Calculated properties

Compound; System; Method; Remark; log10(R_Ru(0001)/R_HfO2) for uptake at 150 °C; log10(R_Ru(0001)/R_HfO2) for uptake at 250 °C; log10(R_Ru(0001)/R_HfO2) for uptake at 350 °C
bare Ru(0001) versus amorphous HfO2 with 6.7 OH per nm²; "initial uptake of tetrakis(tert-butoxo)hafnium after the inhibitor bis(dimethylamino)dimethylsilane (100 Pa; a layer with a one-molecule gap in each cell wherever it stays), precursor at 10 Pa"; transition-state theory on r²SCAN+rVV10 (no better than guessing on published processes); "this method missed its lab check on sticking probabilities; first steps on ideal surfaces, not a film's selectivity; one patch of a glass that a learned potential made; this approach missed its lab check on selectivity; uptake on HfO2 is rough; uptake on Ru(0001) may be too high"; -0.2; -0.6; -0.2